Simulation summary

In7P3As4 [Imm2], neutral H interstitial, 28-atom cell, from the pure elements by MS-B86bl (remark: doubtful: it includes the strain energy of another functional's geometry) => energy of formation 1.63 eV